Computed values

- CH₃C(O)CHC(CH₂)O* → CH₂C(O)CHC(CH₂)O* + H* on Mo(321): RPBE//rev-vdW-DF2 (remark: not checked against measurements) Δ_rE for separately adsorbed species -0.20 eV